Simulation summary

Task: estimate the r2SCAN-L result for a two-dimensional structure of Sn4ZrS2Se8 [Cm] (1 ML) (remark: doubtful: it includes the strain energy of another functional's geometry).
Answer: E_f -0.60 eV per atom

Q: What does TM give for Fe5Co4Ni [P4/m] (remark: doubtful: it includes the strain energy of another functional's geometry)?
A: The E_f is -0.07 eV per atom.

Q: What does PET-OMat-S (machine-learned potential) give for In5GaN4Sb2 [Cm]?
A: The E_f is 0.13 eV per atom.

Q: What does PET-OMAD-S (machine-learned potential) give for GaAl3Pt10Y2 [Amm2]?
A: The E_f is -1.00 eV per atom.

Q: What does r²SCAN give for Pt4La2Mg3Ca [C222]?
A: The E_f is -0.92 eV per atom.

Q: What does r²SCAN give for MoW5Ta4 [P4/mmm]?
A: The E_f is -0.10 eV per atom.

Task: estimate the r²SCAN result for Ge2Sn3SiC6 [P1].
Answer: E_f 0.75 eV per atom

Task: estimate the MS2 result for Si2GeC2 [Cm] (remark: doubtful: it includes the strain energy of another functional's geometry).
Answer: E_f 0.14 eV per atom

Q: What does PET-OMAD-S (machine-learned potential) give for Zn2AgBa [R3m]?
A: The E_f is -0.17 eV per atom.

Q: What does r2SCAN+rVV10 give for GaIn3Se4 [Cm] (remark: doubtful: it includes the strain energy of another functional's geometry)?
A: The E_f is -0.64 eV per atom.

Task: estimate the r²SCAN result for AuFe2Zr3 [P4/mmm] (remark: doubtful: it includes the strain energy of another functional's geometry).
Answer: E_f -0.16 eV per atom

Task: estimate the WC result for Sc6Cu5Zn [Cmmm] (remark: doubtful: it includes the strain energy of another functional's geometry).
Answer: E_f -0.27 eV per atom